crystal & symmetry & system & method & remark & theoretical min. direct gap [eV] \\
\hline
TiSn3C4 & P3m1 & - & HSE06 & - & 2.552 \\
Sr$_{2}$AlO$_{3}$H & I4mm, no. 107 & P = 6 GPa & HSE12s & - & 6.289 \\
MgPb$_{3}$Sn$_{2}$Se$_{6}$ & P3m1, no. 156 & [11$\bar{2}$0], [1$\bar{1}$00] shear strain component = +3.6% & rSCAN & doubtful: the gap is so narrow that the bands may be crossed or inverted & 0.274 \\
Rb$_{3}$K$_{3}$TeS$_{2}$Se$_{3}$ & R3, no. 146 & uniaxial [1$\bar{1}$00] strain of +1.5% & AM05 & - & 1.129 \\
K$_{4}$IBrCl$_{2}$F$_{4}$ & Amm2, no. 38 & -3% isotropic strain within the (001) plane & r2SCAN+SOC & - & 2.058 \\
CsRb$_{2}$AsF$_{6}$ & R3, no. 146 & using the CsRb$_{2}$SbF$_{6}$ cell parameters & HSE06 & - & 6.285 \\
MgCdS2 & Pmmn & - & HSE06 & - & 2.597 \\
Cu$_{2}$ZnSiS$_{2}$Se$_{2}$ & Fmm2, no. 42 & - & PBEsol & - & 0.781 \\